Computed values

crystal & space group & system & method & remark & result \\
\hline
NaLaTi2O6 & Pmm2 & - & MACE-MPA-0 (machine-learned potential) & - & bulk modulus 144 GPa \\
Ca2TiSnO6 & P4/mmm & - & MACE-MPA-0 (machine-learned potential) & without LO-TO splitting & top optical phonon 807 cm⁻¹ \\
trigonal Ge3SSe2 & P-3m1 & - & MACE-MPA-0 (machine-learned potential) & - & bulk modulus 64 GPa \\
cubic FeCl2 & Fm-3m & - & r2SCAN+rVV10 & not the ground state; doubtful: the average over energy may be far from the value at the Fermi level itself, and can even change the other way & density of states within about 0.2 eV of the Fermi level 1.769 states/eV per atom \\
orthorhombic CuMgPCl & Pmm2 & P = 1.5 GPa & PBE & - & lattice constant a 3.431 Å; lattice constant b 4.202 Å; lattice constant c 6.037 Å; density 2.943 g/cm³; mean distance to the nearest neighbour 2.323 Å; shortest distance from Mg to its first shell of neighbours 2.436 Å \\
orthorhombic MnCs2S2 & Ibam & - & LDA & - & largest spin moment on one atom 4.051 μB \\
Pd2BiSn & P-6m2 & - & PBE & - & density of states at the Fermi level 0.424 states/eV per atom; mean Fermi velocity 7.740 10⁵ m/s \\
hexagonal Bi4Co6Li & P-6m2 & - & rSCAN & doubtful: it includes the strain energy of another functional's geometry & energy of formation 0.42 eV per atom \\
TiSi2O6 & C222 & -1.5% biaxial strain in the (001) plane & PBEsol & - & longest distance from Ti to its first shell of neighbours 1.797 Å; strain normal to the (001) plane 1.882 % \\
ordered WSe1.5S0.5 & - & 2D sheet & r2SCAN & doubtful & ionization potential 5.30 eV \\
trigonal ordered MoS1.5Se0.5 & P3m1 & - & HSEsol & - & computed smallest direct gap 1.899 eV \\
monoclinic Ga4P2AsSb & Cm & - & PBEsol & - & density 4.928 g/cm³; mean distance to the nearest neighbour 2.400 Å; lattice constant a 13.25 Å; lattice constant b 4.003 Å; lattice constant c 6.935 Å; β of the conventional cell 100.1 ° \\